{"formula": "scandium nitride (Sc3N2)", "sg": "P-3m1", "xc": "DFT-r2SCAN", "bulk modulus [GPa]": 130}
{"formula": "CaV4O10", "sg": "Pmm2", "xc": "r2SCAN+U", "bulk modulus [GPa]": 61}